DFT results

Formula, Symmetry, System, Theory, Mean outward shift of the defect site's first shell of neighbours [Å], Largest shift of a host atom [Å]
CNNbTi, "P-1, #2", "neutral V_Ti defect, supercell of 32 atoms", r2SCAN meta-GGA, 0.083, 0.164